InGa2AlP4 (Pm), +1% biaxial strain in the (010) plane by GGA-PBE → longest Al–neighbour distance in the first coordination sphere 2.452 Å, strain perpendicular to the (010) plane -0.546 %
monoclinic ZrCl4 (P2/c), shear strain of +0.75% between the [010] and [001] directions by PBE+D3(BJ) (remark: doubtful) → harmonic average of the effective mass of holes over crystal directions 1.855 m_e
Ag4VO4 (I-4) by GGA-PBE (remark: doubtful: it includes the strain energy of another functional's geometry) → formation energy -0.93 eV per atom
tetragonal ordered Mg0.5Cd0.25Zn0.25O (P4/mmm) by PET-MAD-S 1.6 (machine-learned potential) → mean atomic volume 10.6 Å3/atom
hexagonal Sr5Bi3 (P63/mcm), +0.75% uniaxial strain parallel to [11-20] by PET-OMat-S (machine-learned potential) → mean atomic volume 39.5 Å3/atom
rhombohedral CoNi3Si4 (R3) by r²SCAN → electronic DOS in a window of about ±0.2 eV centered on the Fermi energy 0.236 states/eV per atom
GeTiO4 (Cmmm) by SCAN → calculated lowest direct bandgap 1.717 eV
monoclinic SnGa4Se7 (Pc) by r²SCAN → shortest Sn nearest-neighbour distance 2.775 Å, longest Sn–neighbour distance in the first coordination sphere 3.085 Å
AlB2-type ZrB2 by GGA-PBE → cell parameter a 3.171 Å, unit cell dimension c 3.545 Å, mass per unit volume 6.070 g/cm3, average nearest-neighbor distance 2.070 Å, shortest Zr nearest-neighbour distance 2.548 Å, longest Zr–neighbour distance in the first coordination sphere 2.548 Å [experiment: a = 3.2, c = 3.5 Å (hexagonal), density 6.17 g/cm³ (ceramic, hot-pressed)]
ordered MoS0.5Se1.5, nanosheet by GFN1-xTB (tight binding) → effective mass of electrons 0.58 m_e
TeSe5 (C2), +0.5% biaxial strain in the (010) plane by GGA-PBEsol → mean atomic volume 25.5 Å3/atom
hexagonal ordered W0.25Mo0.75S2 (P-6m2) by rVV10 → cell parameter a 3.215 Å, unit cell dimension c 24.88 Å, mass per unit volume 5.431 g/cm3, average nearest-neighbor distance 2.437 Å, shortest S nearest-neighbour distance 2.435 Å, longest S–neighbour distance in the first coordination sphere 2.441 Å
monoclinic ordered TaW0.5Mo0.5P2 (Pm) by PET-OMat-S (machine-learned potential) → softest optical mode frequency at q = 0 (negative if unstable) 113.7 cm^-1
tetragonal Li4SrS2Br2 (P4/mmm) by PW91 → harmonic average of the effective mass of holes over crystal directions 0.964 m_e
rhombohedral BiFeO3 (R3c), +0.5% (0001) biaxial strain by MACE-MPA-0 (machine-learned potential) (remark: not the ground state) → energy relative to the unstrained structure 0.593 meV/atom, half-trace of the in-plane stress tensor (compression negative) 1.433 GPa
orthorhombic ordered GaP0.25As0.75 (Amm2) by PET-MAD-S 1.6 (machine-learned potential) → mean atomic volume 22.2 Å3/atom
InBPAs (Pmm2) by PET-MAD-S 1.6 (machine-learned potential) → θD^el 372.0 K
Hf2MoN3 (P-3m1) by PET-OMAD-S (machine-learned potential) → mean atomic volume 10.9 Å3/atom
trigonal Al2NP (P3m1), -1% (0001) biaxial strain by r²SCAN → mean atomic volume 14.7 Å3/atom
rhombohedral ordered CdS0.5Se0.5 (R-3m) by GGA-PBE (remark: doubtful: the average over energy may be far from the value at the Fermi level itself, and can even change the other way) → electronic DOS in a window of about ±0.2 eV centered on the Fermi energy 0.112 states/eV per atom
tetragonal PbTi2SiO6 (P4mm), with the lattice vectors of PbTi2GeO6 by GGA-PBEsol (remark: doubtful: the gap is so narrow that the bands may be crossed or inverted) → calculated lowest direct bandgap 1.042 eV
KTiSe2 (R3m), -4.5% biaxial strain in the (0001) plane, other dimensions held by LDA → electronic DOS in a window of about ±0.2 eV centered on the Fermi energy 0.614 states/eV per atom, Fermi-surface average of vF 3.095 10⁵ m/s, max. atomic spin moment ms 0.000 μB
GeSiO4 (C2), +0.8% biaxial strain in the (001) plane by LDA (remark: doubtful) → harmonic average of the effective mass of holes over crystal directions 3.247 m_e
SnPtS4 (P-3m1), +1% biaxial strain in the (0001) plane by PBE+D3(BJ) → effective mass of electrons 0.40 m_e